Calculated properties

formula	space group	system	functional	remark	site energy at 0.4 Å from the fault center (hexagonal stacking) [eV]	site energy at 2.8 Å from the fault center (hexagonal stacking) [eV]
Si	Fd-3m	thallium replacing silicon at the intrinsic stacking fault on the (111) plane, q = -1, with respect to the same defect in the bulk	HSE06 on r2SCAN geometries (VASP)	not checked against measurements	-0.113	-0.080